Computed values

CdSiP$_2$ chalcopyrite | DFT-PBE | crystal density 3.88 g/cm³ | cohesive energy (E$_{coh}$) 3.29 eV per atom [experimental value: density = 4 g/cm³ (chalcopyrite)]
Al$_3$FeO$_6$ (Pc) | DFT-r2SCAN | crystal density 4.35 g/cm³ | signed distance to the hull of all other phases (positive above) 33 meV/atom | cohesive energy (E$_{coh}$) 6.12 eV per atom
MoP2 (Cmc21) | DFT-PBE | crystal density 5.90 g/cm³ | signed distance to the hull of all other phases (positive above) -42 meV/atom | cohesive energy (E$_{coh}$) 4.97 eV per atom | D(E$_F$) 0.18 per eV per atom
LiHoC$_2$N$_4$ (C2/m) | DFT-r2SCAN | crystal density 3.82 g/cm³ | signed distance to the hull of all other phases (positive above) 20 meV/atom
ZnKSb (P6$_3$/mmc) | DFT-PBE | crystal density 3.87 g/cm³ | cohesive energy (E$_{coh}$) 1.97 eV per atom
Mn$_6$ScGe$_6$ (Immm) | DFT-r2SCAN | crystal density 7.32 g/cm³ | signed distance to the hull of all other phases (positive above) 17 meV/atom | cohesive energy (E$_{coh}$) 3.86 eV per atom | D(E$_F$) 0.40 per eV per atom
Be$_2$Au$_2$Y (I4/mmm) | DFT-r2SCAN | crystal density 10.01 g/cm³ | cohesive energy (E$_{coh}$) 4.19 eV per atom | D(E$_F$) 0.56 per eV per atom
AlInMgTe$_4$ (I$\bar{4}$) | r²SCAN+rVV10 | crystal density 4.80 g/cm³ | signed distance to the hull of all other phases (positive above) 9 meV/atom | cohesive energy (E$_{coh}$) 3.24 eV per atom
Be$_2$Cu$_7$Y$_4$Si$_7$ (Pmm2) | DFT-PBE | crystal density 5.45 g/cm³ | cohesive energy (E$_{coh}$) 4.58 eV per atom | D(E$_F$) 0.28 per eV per atom
Al$_7$Mg$_5$Sc$_8$ (R$\bar{3}$m) | DFT-PBE | crystal density 2.74 g/cm³ | signed distance to the hull of all other phases (positive above) 18 meV/atom | cohesive energy (E$_{coh}$) 3.53 eV per atom | D(E$_F$) 0.47 per eV per atom
AlLiO$_2$ (Fd$\bar{3}$m) | DFT-r2SCAN | crystal density 3.47 g/cm³ | signed distance to the hull of all other phases (positive above) 8 meV/atom | cohesive energy (E$_{coh}$) 5.67 eV per atom [experimental value: AlLiO2 (phase not stated): density = 2.55 g/cm³]
Pb$_2$LiF$_5$ (I4$_1$/a) | DFT-r2SCAN | crystal density 7.60 g/cm³ | signed distance to the hull of all other phases (positive above) 111 meV/atom | cohesive energy (E$_{coh}$) 4.03 eV per atom
ScCoB2 (Pnma) | DFT-r2SCAN | crystal density 5.20 g/cm³ | signed distance to the hull of all other phases (positive above) 28 meV/atom | cohesive energy (E$_{coh}$) 5.95 eV per atom | D(E$_F$) 0.21 per eV per atom
wurtz-kesterite ZnAg$_2$SiS$_4$ | DFT-r2SCAN | crystal density 4.36 g/cm³ | signed distance to the hull of all other phases (positive above) -15 meV/atom | cohesive energy (E$_{coh}$) 3.58 eV per atom [experimental value: density = 4.366 g/cm³ (monoclinic, calculated from X-ray cell)]
claudetite I (As$_2$O$_3$) | r²SCAN+rVV10 | crystal density 4.29 g/cm³ | signed distance to the hull of all other phases (positive above) -126 meV/atom | cohesive energy (E$_{coh}$) 4.23 eV per atom [experimental value: density = 4020 kg/m³ (monoclinic (claudetite II)), cohesive energy = 4.1007 eV per atom (claudetite, 0 K)]
La2BrCl2 (C2/m) | DFT-r2SCAN | crystal density 4.40 g/cm³ | signed distance to the hull of all other phases (positive above) 18 meV/atom | cohesive energy (E$_{coh}$) 4.45 eV per atom
NaCl-type TlI | DFT-r2SCAN | crystal density 6.28 g/cm³ | signed distance to the hull of all other phases (positive above) -161 meV/atom | cohesive energy (E$_{coh}$) 2.43 eV per atom [experimental value: TlI (Cmcm): cohesive energy = 2.1 eV per atom; TlI (α): density = 7.07 g/cm³]
Ba$_3$Hf$_3$O$_{12}$B$_2$ (P$\bar{6}$2m) | DFT-PBE | crystal density 6.62 g/cm³ | signed distance to the hull of all other phases (positive above) 13 meV/atom | cohesive energy (E$_{coh}$) 6.87 eV per atom
GaRh$_2$Ba (Pmmn) | r²SCAN+rVV10 | crystal density 7.33 g/cm³ | cohesive energy (E$_{coh}$) 4.67 eV per atom | D(E$_F$) 0.417 per eV per atom
WTiB$_2$ (I4$_1$md) | DFT-r2SCAN | crystal density 10.27 g/cm³ | signed distance to the hull of all other phases (positive above) 29 meV/atom | cohesive energy (E$_{coh}$) 7.07 eV per atom | D(E$_F$) 0.21 per eV per atom
CrB-type MnB | DFT-r2SCAN | crystal density 6.54 g/cm³ | cohesive energy (E$_{coh}$) 5.17 eV per atom | D(E$_F$) 0.31 per eV per atom [experimental value: MnB (Pnma): density = 6.2 g/cm³ (288 K)]
AlScN$_2$ (R$\bar{3}$m) | DFT-r2SCAN | crystal density 3.67 g/cm³ | cohesive energy (E$_{coh}$) 5.68 eV per atom | D(E$_F$) 0.26 per eV per atom
Bi$_2$SrBa$_3$O$_9$ (P$\bar{3}$m1) | DFT-r2SCAN | crystal density 7.07 g/cm³ | signed distance to the hull of all other phases (positive above) 13 meV/atom | cohesive energy (E$_{coh}$) 4.71 eV per atom
orthorhombic ErCo2B2 (Fddd, no. 70) | DFT-PBE | crystal density 8.57 g/cm³ | signed distance to the hull of all other phases (positive above) 55 meV/atom | D(E$_F$) 0.44 per eV per atom